Simulation summary

r²SCAN run on amorphous HfO2 with a Ni3Zr metal gate (remark: a learned potential made the glass; this method failed a lab check: effective work function on HfO₂) finished: effective work function = 3.92 eV
r²SCAN run on amorphous SiO2 with a CoPd metal gate (remark: a learned potential made the glass) finished: effective work function = 4.62 eV, metal work function after separation from the dielectric = 4.71 eV, work of separation W_sep without relaxation = 0.551 J m-2
r²SCAN run on amorphous SiO2 with a Cd metal gate (remark: a learned potential made the glass) finished: effective work function = 3.81 eV, metal work function after separation from the dielectric = 3.89 eV, work of separation W_sep without relaxation = 0.148 J m-2
r²SCAN run on Zr3Sc on amorphous Al2O3 (remark: a learned potential made the glass; this method failed a lab check: effective work function on HfO₂) finished: effective work function = 3.45 eV
r²SCAN run on amorphous SiO2 with a Ta3Ca metal gate (remark: a learned potential made the glass) finished: effective work function = 3.10 eV, metal work function after separation from the dielectric = 2.65 eV, work of separation W_sep without relaxation = 2.18 J m-2
r²SCAN run on amorphous Al2O3 with a HfTa metal gate (remark: a learned potential made the glass; this method failed a lab check: effective work function on HfO₂) finished: effective work function = 3.68 eV
r²SCAN run on GaSc on amorphous ZrO2 (remark: a learned potential made the glass; this method failed a lab check: effective work function on HfO₂) finished: effective work function = 3.62 eV
r²SCAN run on Zn3Ti on amorphous HfO2 (remark: a learned potential made the glass; this method failed a lab check: effective work function on HfO₂) finished: effective work function = 3.72 eV
r²SCAN run on Sb3Al on amorphous HfO2 (remark: a learned potential made the glass; this method failed a lab check: effective work function on HfO₂) finished: effective work function = 3.75 eV
r²SCAN run on Sn3Pb on amorphous SiO2 (remark: a learned potential made the glass) finished: effective work function = 4.11 eV, metal work function after separation from the dielectric = 4.04 eV, work of separation W_sep without relaxation = 0.094 J m-2
r²SCAN run on CdW on amorphous Al2O3 (remark: a learned potential made the glass; this method failed a lab check: effective work function on HfO₂) finished: effective work function = 3.93 eV
r²SCAN run on amorphous HfSiO4 with a Tc3Au metal gate (remark: a learned potential made the glass; this method failed a lab check: effective work function on HfO₂) finished: effective work function = 4.60 eV
r²SCAN run on Be3Y on amorphous SiO2 (remark: a learned potential made the glass) finished: effective work function = 3.18 eV, metal work function after separation from the dielectric = 2.82 eV, work of separation W_sep without relaxation = 2.65 J m-2
r²SCAN run on amorphous ZrO2 with a HfZr metal gate (remark: a learned potential made the glass; this method failed a lab check: effective work function on HfO₂) finished: effective work function = 3.72 eV
r²SCAN run on Pb3Ir on amorphous ZrO2 (remark: a learned potential made the glass; this method failed a lab check: effective work function on HfO₂) finished: effective work function = 4.13 eV
r²SCAN run on amorphous HfO2 with a GaLa metal gate (remark: a learned potential made the glass; this method failed a lab check: effective work function on HfO₂) finished: effective work function = 3.24 eV
r²SCAN run on La3Mg on amorphous HfO2 (remark: a learned potential made the glass; this method failed a lab check: effective work function on HfO₂) finished: effective work function = 3.32 eV
r²SCAN run on amorphous ZrO2 with a Re metal gate (remark: a learned potential made the glass; this method failed a lab check: effective work function on HfO₂) finished: effective work function = 4.30 eV
r²SCAN run on amorphous ZrO2 with a Mo3Hf metal gate (remark: a learned potential made the glass; this method failed a lab check: effective work function on HfO₂) finished: effective work function = 3.92 eV
r²SCAN run on amorphous HfO2 with a Mg3Zr metal gate (remark: a learned potential made the glass; this method failed a lab check: effective work function on HfO₂) finished: effective work function = 3.27 eV
r²SCAN run on Hf3Zr on amorphous ZrO2 (remark: a learned potential made the glass; this method failed a lab check: effective work function on HfO₂) finished: effective work function = 3.70 eV
r²SCAN run on amorphous ZrO2 with an Ag3Hf metal gate (remark: a learned potential made the glass; this method failed a lab check: effective work function on HfO₂) finished: effective work function = 3.79 eV
r²SCAN run on amorphous ZrO2 with a CoCr metal gate (remark: a learned potential made the glass; this method failed a lab check: effective work function on HfO₂) finished: effective work function = 4.20 eV
r²SCAN run on amorphous SiO2 with a Zn3La metal gate (remark: a learned potential made the glass) finished: effective work function = 3.26 eV, metal work function after separation from the dielectric = 2.55 eV, work of separation W_sep without relaxation = 1.63 J m-2